Simulation summary

HSE06 hybrid DFT predicts that Mn₄Na₃F₁₂ (space group Im3̄) has a largest magnitude of the magnetisation integrated over one Mn-centred atomic sphere of 4.08 μB. HSE06 hybrid DFT predicts that MnMgY₂O₆ (space group P2₁/c) has a largest magnitude of the magnetisation integrated over one Mn-centred atomic sphere of 2.62 μB.